With PBEsol, we obtain for a Pt(Ni) center in MnNi2Sc2 (space group C2/m) (1 in 12) a lattice constant a of 6.436 Å, a lattice constant b of 7.659 Å, a lattice constant c of 4.034 Å, a mean distance from the doped site to its 10 nearest neighbours of 2.689 Å and a change in volume per atom of 1.518 %.

With TASK, we obtain for CrMo(010) surface (space group Cmmm) (8.5 Å film) a work function of 4.24 eV.

Calculations on V9W(010) surface (space group P21/m) (8.4 Å film) with SOGGA (remark: doubtful: it includes the strain energy of another functional's geometry) yield a surface energy of 2.88 J/m².

Calculations on a neutral V(Zn) center (6-fold site) in Cu6MgZn6 (space group P6/mmm) (39-atom cell) with r2SCAN yield a density of states within about 0.4 eV of the Fermi level of 0.285 states/eV per atom.

Calculations on CoGeMn2 (space group F-43m) with PBEsol+DMFT yield a largest lasting moment of a d shell in the paramagnet of 3.326 μB and a largest instantaneous moment of a d shell of 3.528 μB.

Calculations on HfIn3Pd4 (space group I4/mmm) with HISS yield a calculated band gap of 0.00 eV.

With r2SCAN, we obtain for Rb2PtH6 (space group Fm-3m) an energy of formation of -0.47 eV per atom.

Calculations on In substituting for Mg (8-fold site) in Mg4Ag3Ga (space group P4/mmm) (1 in 16) with PET-OMAD-S (machine-learned potential) yield a substitution energy of 0.27 eV.